- CoNiSi4 [Pmmn, #59], Cu_Co center, sublattice concentration 1/4: DFT (r2SCAN) density of states within about 0.4 eV of the Fermi level 0.173 states/eV per atom